First-principles data

amorphous InGaZnO4 of low density (5.53 g/cm³), In atom (bonded to 5 O at 2.05 to 2.59 Å), defect-free, quenched sample 8 | r²SCAN (remark: such values missed their lab check, which had only other elements; a learned potential made the glass; the sign means little, as η is near 1) | ¹¹⁵In nuclear quadrupole coupling constant (C_Q) -278 MHz | quadrupolar asymmetry parameter ηQ 0.93